Computed values

CoCr2Ti3(PO4)6 (P1) by r2SCAN+U → E_VBM − E_VBM(opposite spin) 1.14 eV, opposite-spin CBM relative to the overall CBM 0.02 eV
NpH2P2O6 (C2/m) by r2SCAN+rVV10 → H–P nearest-neighbor distance 1.40 Å, P–O nearest-neighbor distance 1.52 Å, Np–O nearest-neighbor distance 2.22 Å
ZrFe5B2 (Immm) by r2SCAN → real dielectric function ε1(633 nm) -2.5, optical dielectric constant (imaginary part, 633 nm) 26
Y3Rh9Sn3P2 (P-62m) by r2SCAN → mean net atomic charge of Y from Bader analysis 1.75 e, mean net atomic charge of Rh from Bader analysis -0.67 e, mean net atomic charge of Sn from Bader analysis 0.48 e, mean net atomic charge of P from Bader analysis -0.34 e
BaSrNb2O6 (P4/mmm) by r2SCAN → bulk elastic modulus 187 GPa
Bi3Th5 (P6_3/mcm) by r2SCAN+rVV10 → thorium 6d occupation number per atom 3.0, occupied Th 6d band center relative to the Fermi level -1.93 eV, thorium 5f occupation number per atom 0.4, occupied Th 5f band center relative to the Fermi level -1.40 eV, bismuth 6s occupation number per atom 1.5, occupied Bi 6s band center relative to the Fermi level -11.40 eV
FePd3Pt2 (Cmmm) by r2SCAN → Fe-projected spin moment magnitude from a calculation with spin-orbit coupling 3.56 Bohr magnetons, Pd-projected spin moment magnitude from a calculation with spin-orbit coupling 0.25 Bohr magnetons, Pt-projected spin moment magnitude from a calculation with spin-orbit coupling 0.32 Bohr magnetons, total spin magnetic moment with spin-orbit coupling 4.79 μB per formula unit
RbClO2 (Cmcm) by r2SCAN shifted to the HSE06 gap → static refractive index n(0) 1.61, optical permittivity ε_opt 2.60, index of refraction at 589 nm 1.63, long-wavelength refractive-index anisotropy 0.278, birefringence at 589 nm 0.293, νd 51
MgNiRuGe (F-43m) by r2SCAN → Ni 3d partial density of states at the Fermi level per eV per Ni atom 0.59, Ru 4d partial density of states at the Fermi level per eV per Ru atom 0.76, Ge 4s partial density of states at the Fermi level per eV per Ge atom 0.021, Ge 4p partial density of states at the Fermi level per eV per Ge atom 0.26
Ba3CaZn4 (P4/mmm) by r2SCAN → optical absorption per unit volume of a small spherical particle in water between 400 and 700 nm 37 μm²/μm³, optical absorption per unit volume of a small spherical particle in water between 700 and 1350 nm 7.0 μm²/μm³
PbCo2H3P3O9 (Cm) by r2SCAN+U → b-axis electron effective mass 8.1 m_e
AlV2F9 (P-3m1) by HSE06 → calculated min. direct gap 3.71 eV